Computed values

Within r²SCAN+D3(BJ), SrBi2HfO6 (R3, no. 146) (P = 3 GPa) is found to have a computed energy gap of 3.46 eV. Within DFT-HSE06, CaHfIr (P4/nmm) is found to have a computed energy gap of 0.00 eV.